Simulation summary

Compound  Case  Theory  Average distance from hafnium to the bound phosphoryl oxygen [Å]  Average hafnium–hydroxide bond distance [Å]  Mean Hf–O(H2O) bond length [Å]  Total number of HBs donated to the outer solvating waters  no. of H-bonds accepted from outer H₂O
[Hf(HPO<sub>4</sub>)(H<sub>2</sub>PO<sub>4</sub>)(OH)<sub>3</sub>(H<sub>2</sub>O)]2− in water  octahedral, singlet, ligand bound by 2 phosphoryl O, protonated at phosphoryl O ×3; ligand, in any protonation state: phosphate  B3LYP-D4/C-PCM with 12 explicit outer waters  2.141  2.047  2.331  3  11